DFT results

r2SCAN+rVV10//rev-vdW-DF2 predicts that adsorbed CH3C(C)C(CH2)O on Ru(0001) (remark: the same calculation in rev-vdW-DF2 missed its lab check) has an E_f [CH4(g)/H2O(g)/H2(g) reference] of 4.22 eV.
RPBE//rev-vdW-DF2 gives surface-bound SiI3 on silicon-terminated tetragonal MoSi2(112) (remark: the same calculation in rev-vdW-DF2 missed its lab check) an E_f [HI(g)/SiH4(g)/H2(g) reference] of -2.41 eV.
r2SCAN+rVV10//rev-vdW-DF2 gives MoO(C2H4)F3 adsorbed on Mo(110) (remark: the same calculation in rev-vdW-DF2 missed its lab check) a formation energy referenced to solid Mo and gas-phase CH4, HF, H2O and H2 of -3.50 eV.
DD-PBE0 predicts that a substitutional nitrogen impurity (N_O) in an amorphous oxide of In and Zn in the atomic ratio 5:1 (O site, pre-defect bonds to In of 2.04/2.11/2.15 Å, EF = EC, vs. ½N2 and ½O2) (remark: a learned potential made the glass; not checked against measurements, and a related check on crystals missed; a single hole may be bound too weakly; one site in one model) has a defect formation energy, q = 0 of 4.54 eV.
rev-vdW-DF2 gives Co(CH2CHCH2)(CO)2 on the mixed cobalt/silicon-terminated CoSi (100) surface (remark: this method missed its lab check) a formation energy relative to Co(s), CH4(g), H2O(g) and H2(g) of 4.44 eV.
r2SCAN+rVV10//rev-vdW-DF2 predicts that CNH2 adsorbed on Ir(111) (remark: the same calculation in rev-vdW-DF2 missed its lab check) has an E_f [CH4(g)/NH3(g)/H2(g) reference] of 0.54 eV.
r2SCAN+rVV10//rev-vdW-DF2 gives AlI2 adsorbed on Al-terminated θ-CuAl2(001) (remark: the same calculation in rev-vdW-DF2 missed its lab check) a formation energy E_f with respect to solid aluminum and gaseous HI and H2 of -3.35 eV.
optB88-vdW//rev-vdW-DF2 predicts that adsorbed CHCHCH on Co(0001) (remark: the same calculation in rev-vdW-DF2 missed its lab check) has a formation energy with CH4(g) and H2(g) as reference states of 3.00 eV.
HSE06 gives F on O's site in amorphous In-Ga oxide (In:Ga = 3:1) (at an O site originally bonded to Ga at 1.95 Å, In at 2.14 Å, In at 2.26 Å, In at 2.45 Å, Fermi level at the conduction band minimum, against ½F2 and ½O2) (remark: a learned potential made the glass; not checked against measurements; one site in one model; includes a lasting rearrangement of the glass) a defect formation energy, q = -1 of 2.20 eV.
r2SCAN+rVV10//rev-vdW-DF2 predicts that CH3N(CH2)CH2 adsorbed on Cu(111) (remark: the same calculation in rev-vdW-DF2 missed its lab check) has an E_f [CH4(g)/NH3(g)/H2(g) reference] of 3.78 eV.
RPBE//rev-vdW-DF2 gives CH3N(CH)CH on the mixed aluminum/rhodium-terminated RhAl (110) surface (remark: the same calculation in rev-vdW-DF2 missed its lab check) an E_f [CH4(g)/NH3(g)/H2(g) reference] of 5.17 eV.
r2SCAN+rVV10//rev-vdW-DF2 predicts that Rh(CF3C(O)CC(CF3)O)(CO)2/Rh(111) (remark: the same calculation in rev-vdW-DF2 missed its lab check; the slab's lower magnetic state isn't used) has a formation energy referenced to solid Rh and gas-phase CH4, H2O, HF and H2 of 12.09 eV.